Computed values

## hydroxylated α-Al2O3(0001), with 15.3 bridging OH per nm², reaction O-H* + O-SiHCl2* → (O)2SiHCl* + HCl (later ligand exchange; following O-H* + SiHCl3 → O-SiHCl2* + HCl; the grafted Si is bonded to one O of the surface), 1.37 nm² cell
r2SCAN+rVV10 results
Si-O internuclear distance across the new bond in the optimized product structure: 1.64 Å

## beta-trisilicon tetranitride, Fe on the Si site (Fe_Si), charge -2, 4 unpaired electrons, no free-carrier scattering, 1e20 defects/cm³, averaged over directions
r2SCAN + T-matrix and Boltzmann transport results
remark: this method missed its lab check on dopants that give free carriers; the defect's scattering is probably a little low; leaves out scattering by the defect's spin or reorientation; may not be converged in the phonon mesh; this method makes the pure crystal's conductivity far too high
phonon thermal conductivity at room temperature with defect-induced force-constant changes but no mass difference: 76.4 W/(m·K)

## Ti self-diffusion along the (10-12)[1-210] symmetric tilt grain boundary in hcp Ti
RPBE results
remark: the same calculation in r2SCAN missed its lab check; not relaxed in its magnetic state
energy barrier for titanium-vacancy migration parallel to [1-210]: 0.50 eV
energy barrier for titanium-vacancy migration parallel to [10-1-1]: 0.65 eV

## wurtzite GaN co-doped with Mg (8.33% of cation sites) and Nb (4.17% of cation sites), stress-free, one quasi-random Ga42Mg4Nb2N48 cell
DFT (LDA) results
remark: not checked against measurements
electromechanical coupling factor kt²: 2.6 %

## gas-phase dissociative ionization e⁻ + AlH2(OiPr) → AlH(OiPr)⁺ + H + 2 e⁻
r2SCAN-D4//ωB97X-D3(BJ) results
remark: not checked against measurements
thermochemical reaction threshold ΔE(0 K): 10.23 eV

## gaseous MgCp(NH2)
PBE0-D3(BJ) results
permanent electric dipole moment: 0.60 D
energy of the highest-lying occupied molecular orbital: -5.94 eV
calculated E_gap (HOMO-LUMO): 5.38 eV
zero-point vibrational energy: 282.3 kJ/mol
standard molar entropy S°_m(298 K): 371 J/(mol K)
strongest infrared absorption peak, harmonic wavenumber: 806 1/cm

## clean (010) face of orthorhombic NiSi (Pnma, shortest axis b), surface Si atom (bonded to 4 Ni, and to N of the adsorbate; 0.1 Å above the adsorbate-free surface's top heavy atom) beside adsorbed atomic N, coverage 0.89 per nm²
PBEsol ΔSCF on r2SCAN+rVV10 geometries results
remark: its lab check passed, but had no case like this; the thin slab distorts; the surface is metastable, as it has a lower form
binding energy of the Si 2p3/2 photoemission line (zero at the Fermi level, calibrated using one measured line): 99.84 eV
ΔBE(Si 2p3/2) vs. the substrate peak: 0.07 eV

## isolated neutral Br–Rh atom pair, lowest electronic state found, relative to the separate atoms
scalar-relativistic LDA results
remark: not checked against measurements; the basis may hold a barely bound electron too tightly
pair potential V(r) at r = 0.35 Å: 6456.8 eV
pair potential V(r) at r = 0.4 Å: 4550.4 eV

## Pd5CdSe (P4/mmm, #123), r2SCAN structure
r2SCAN with spin–orbit coupling results
resistivity–mean free path product for transport along a, constant-λ approximation: 25.5 ×10⁻¹⁶ Ω m²
ρλ along the c axis at constant λ: 24.2 ×10⁻¹⁶ Ω m²
ρ0λ from the directionally averaged conductivity in the constant-mean-free-path approximation: 25.1 ×10⁻¹⁶ Ω m²

## Mo(OH)Cl4 adsorbed on the Mo (111) facet
optB88-vdW//rev-vdW-DF2 results
remark: the same calculation in rev-vdW-DF2 missed its lab check; some starts fell apart, so it may be short-lived
ΔE_form (ref. Mo(s), HCl(g), H2O(g), H2(g)): -7.78 eV

## the reaction cyclo[C(CH(CH2)2)CHCC(CH3)(O)CHCH]* → cyclo[C(CH(CH2)2)CCHC(CH3)(O)CCH]* + H* on Ru(10-15)
harmonic transition-state theory on optB88-vdW//rev-vdW-DF2 results
remark: the same calculation in rev-vdW-DF2 missed its lab check on barriers
log10 k_fwd (s⁻¹) at 200 °C: 5.6
log10 k_fwd (s⁻¹) at 300 °C: 7.0
log10 k_fwd (s⁻¹) at 400 °C: 7.9
log10 of the reverse reaction rate per site in s⁻¹ at unit coverages and 300 °C: 6.9

## Ge (Fd-3m) with Al on 1.56% of the Ge sites (6.8×10²⁰ cm⁻³), periodic array of neutral dopants, at the undoped r2SCAN lattice, no spin-orbit coupling, conduction band edge taken at L
DFT-r2SCAN results
remark: the same calculation in HSE06 missed its lab check
Moss–Burstein shift from rigid-band doping of the pure host to the same hole concentration: 0.637 eV
optical effective mass m*_opt (undoped host, rigid bands, same hole concentration): 0.287 mₑ
unscreened intraband plasma energy ħω_p of the dopant-free host with the Fermi level rigidly shifted to the same hole density: 1.81 eV